## CaLa2Sc2In5 (space group P4/mbm)
r²SCAN results
cell volume per atom: 27.1 Å3/atom

## HfAgZn14 (space group Amm2)
r²SCAN results
mean Bader charge on hafnium atoms: 1.32 e
mean Bader charge on silver atoms: -0.42 e
mean Bader charge on zinc atoms: -0.06 e

## C19H12O2S (space group P-1)
r²SCAN+rVV10 results
mean Bader charge on carbon atoms: 0.07 e
mean Bader charge on hydrogen atoms: 0.07 e
mean Bader charge on oxygen atoms: -1.20 e
mean Bader charge on sulfur atoms: 0.25 e

## eta-Ti4Ni2N
r²SCAN results
formation energy: -0.89 eV per atom

## C3H5NO2SZn (space group P212121)
r²SCAN+rVV10 results
calculated volume deformation potential of the minimum direct band gap: -0.81 eV
modulus of hydrostatic compression: 24.1 GPa

## Mg6CuGa (space group I4/mmm)
r²SCAN results
reflectivity at 450 nm: 88 %
reflectivity at 550 nm: 87 %
reflectivity at 633 nm: 87 %
reflectivity at 650 nm: 86 %

## Ba4Cu3Au (space group Pmm2)
r²SCAN results
DOS at E_F: 0.71 per eV per atom

## Gd3NbO4S3 (space group Pna21)
r²SCAN results
energy above the ground-state hull: 0.0 meV per atom
cohesion energy: 6.47 eV per atom
density: 6.68 g/cm^3

## Na2In2As3 (space group C2/m)
r²SCAN+rVV10 results
ħω_p: 0.89 eV
rms Fermi velocity ⟨v_F²⟩^(1/2): 2.27 ×10⁵ m/s
electrical resistivity times electron MFP: 171 ×10⁻¹⁶ Ω m²
minimum plasma frequency: 0.25 eV
largest principal value of ω_p: 1.30 eV
resistivity–mean free path product along the best axis: 79.4 ×10⁻¹⁶ Ω m²

## YMgCuP2 (space group P3m1)
r²SCAN results
shear modulus G: 50.0 GPa
E: 123 GPa
Poisson's ratio σ: 0.23
density: 4.19 g/cm^3
modulus of hydrostatic compression: 72.0 GPa
A^U: 0.61

## Ca3Ag2Sn4 (space group C2/m)
r²SCAN results
imaginary part of the dielectric constant due to interband transitions at 0.5 eV: 16
imaginary part of the dielectric constant due to interband transitions at 0.75 eV: 8.8
imaginary part of the dielectric constant due to interband transitions at 1 eV: 9.5
imaginary part of the dielectric constant due to interband transitions at 1.25 eV: 11
imaginary part of the dielectric constant due to interband transitions at 1.5 eV: 14
imaginary part of the dielectric constant due to interband transitions at 2 eV: 16

## monazite-(Nd) (NdPO4)
r²SCAN shifted to the HSE06 gap results
remark: 4f levels left out
photon energy hν at the 1 per micron onset of direct absorption: 7.70 eV
calculated absorption threshold measured from the band-gap energy: 0.21 eV
photon energy hν at the 10 per micron onset of direct absorption: 7.96 eV
optical absorption coefficient for vertical transitions at a wavelength of 589 nm: 0.00 per μm
η_max of an ideal 0.5 μm thick solar cell (direct transitions only): 0.0 %